Simulation summary

ScAlO3 (No. 161), biaxially strained by +1% in the (0001) plane
functional: DFT (PBE)
lattice parameter a: 5.163 Å
c lattice constant: 13.23 Å
calculated density: 3.913 g/cm3
average nearest-neighbour interatomic distance: 1.939 Å
distance from scandium to the closest atom in its first coordination shell: 2.090 Å
maximum first-shell Sc–neighbour separation r_max: 2.217 Å
lab value: unstrained ScAlO3 (perovskite, Pnma): density = 4.28 g/cm³

Pb3S2Se (No. 164)
functional: DFT (PBE)
atomic volume: 27.9 A^3/atom